{"compound": "trigonal SnPbSi", "space_group": "P3m1, No. 156", "method": "SevenNet-l3i5 (machine-learned potential)", "remark": "doubtful: it relaxed to a cell whose proportions differ from the given one's by over 8%", "c44 [GPa]": 8.91, "Poisson's ratio (Voigt–Reuss–Hill average)": 0.373, "polycrystalline P-wave velocity [km/s]": 2.994, "shear sound speed (polycrystalline) [km/s]": 1.346, "elastic-constant Debye temperature T_D [K]": 140.5}
{"compound": "hexagonal BaAuO2", "space_group": "P63/mmc, No. 194", "method": "MACE-MPA-0 (machine-learned potential)", "c44 [GPa]": 7.22, "Poisson's ratio (Voigt–Reuss–Hill average)": 0.359, "polycrystalline P-wave velocity [km/s]": 3.024, "shear sound speed (polycrystalline) [km/s]": 1.417, "elastic-constant Debye temperature T_D [K]": 164.8}
{"compound": "cubic Y2CuIn", "space_group": "Fm-3m, No. 225", "method": "r2SCAN", "c44 [GPa]": 39.41, "Poisson's ratio (Voigt–Reuss–Hill average)": 0.291, "polycrystalline P-wave velocity [km/s]": 4.260, "shear sound speed (polycrystalline) [km/s]": 2.314, "elastic-constant Debye temperature T_D [K]": 266.0}
{"compound": "tetragonal Mg3Co2Ga", "space_group": "P4/mmm, No. 123", "method": "r2SCAN", "remark": "doubtful: it relaxed to a cell whose proportions differ from the given one's by over 8%", "c44 [GPa]": 62.72, "highest spin moment of any atom [μB]": 1.650}
{"compound": "trigonal Co3Ag2Ni3", "space_group": "P3m1, No. 156", "method": "EAM (force field)", "c44 [GPa]": 37.00, "Poisson's ratio (Voigt–Reuss–Hill average)": 0.350, "polycrystalline P-wave velocity [km/s]": 4.539, "shear sound speed (polycrystalline) [km/s]": 2.179, "elastic-constant Debye temperature T_D [K]": 311.9}
{"compound": "tetragonal Rh2CuAl4", "space_group": "P4/mmm, No. 123", "method": "PET-MAD-S 1.6 (machine-learned potential)", "c44 [GPa]": 66.33, "Poisson's ratio (Voigt–Reuss–Hill average)": 0.338, "polycrystalline P-wave velocity [km/s]": 5.790, "shear sound speed (polycrystalline) [km/s]": 2.864, "elastic-constant Debye temperature T_D [K]": 391.8}
{"compound": "Ba2HfSe4", "space_group": "I4/mmm", "method": "PET-OMAD-S+D3(BJ) (machine-learned potential)", "c44 [GPa]": 15.65, "Poisson's ratio (Voigt–Reuss–Hill average)": 0.301, "polycrystalline P-wave velocity [km/s]": 3.817, "shear sound speed (polycrystalline) [km/s]": 2.037, "elastic-constant Debye temperature T_D [K]": 220.1}
{"compound": "YZrIn", "space_group": "I4mm", "method": "MACE-MPA-0 (machine-learned potential)", "c44 [GPa]": 56.10, "Poisson's ratio (Voigt–Reuss–Hill average)": 0.313, "polycrystalline P-wave velocity [km/s]": 4.064, "shear sound speed (polycrystalline) [km/s]": 2.120, "elastic-constant Debye temperature T_D [K]": 240.1}